Al₅Pd₄Mn(110) surface (P4/mmm), 8.5 Å slab by LDA -> calculated band gap 0.0 eV